InGaZnO4 (amorphous, low density, 4.75 g/cm³), H atom (neighbours Zn at 1.74 Å (which has 3 O); nearest O at 2.33 and 2.54 Å) with the most spin in its sphere at interstitial H (charge 0; as H on metal; nearest metals Zn at 1.7 Å, In at 2.6 Å, In at 2.8 Å, In at 3.0 Å and Ga at 3.2 Å); HSE06 on r²SCAN geometries (remark: a learned potential made the glass; the structure isn't a minimum in HSE06; this form is never the stable one in HSE06); Fermi contact term of the ¹H hyperfine interaction: 1085 MHz; weakest principal hyperfine coupling to the hydrogen-1 nucleus: 1082 MHz; ¹H A-tensor principal value (middle by absolute value): 1086 MHz; largest-magnitude principal value of the ¹H hyperfine tensor: 1088 MHz